| crystal | case | functional | remark | r(H-As), bond formed, in the product geometry [angstrom] |
|---|---|---|---|---|
| otherwise uncovered (110) surface of InAs | reaction PH2* → PH* + H* (decomposition of an adsorbed fragment; the group's H moves to a surface As atom that is three or more bonds from its site) at two bonded surface atoms (In-PH2 and As-H), 1.57 nm² cell | r²SCAN+rVV10 | the surface rearranged as it relaxed | 1.51 |